First-principles data

According to TM, Zr$_{4}$IrCu (P4/mmm) (remark: doubtful: it includes the strain energy of another functional's geometry) has an E$_{f}$ of -0.33 eV/atom. According to PBEsol+DMFT, Au$_{4}$Ni (I4/mmm) has a maximum long-time d-shell magnetic moment in the paramagnetic phase of 0.324 μB, a maximum instantaneous local moment of a d shell of 1.001 μB and an effective mass enhancement of 1.736. According to hybrid DFT (HSE06), CsAuHgTeSe (Pmma) (2:2 superlattice) has a D$_{calc}$ of 6.797 g/cm3, an average nearest-neighbour interatomic distance of 2.813 Å, an a-axis lattice constant of 7.211 Å, a lattice parameter b of 14.39 Å, a unit cell dimension c of 6.941 Å and a mean nearest-neighbour (NN) distance of tellurium for a coordination number of 3 of 2.773 Å. At the DFT (r2SCAN) level, Rb$_{2}$Al$_{2}$AsP (P2/m) (1:1 superlattice) shows a CBM effective mass of 0.44 m_e.